With HSE06, we obtain for monoclinic AgNbMoO6 (P2_1) a computed VBM–CBM gap of 3.46 eV.

With PBE, we obtain for cubic La6SnSb (Fm-3m) a net magnetic moment μ of 0.00 μ_B/atom.

With r2SCAN+rVV10, we obtain for SnN2H2 (I-42d) a ρ of 3.60 g cm⁻³, an energy relative to competing phases of 158 meV atom⁻¹ and an E_coh per atom of 3.60 eV atom⁻¹.

Calculations on AgBiO2 (R-3m) with DD-r2SCANH with spin-orbit coupling yield a computed VBM–CBM gap of 1.80 eV.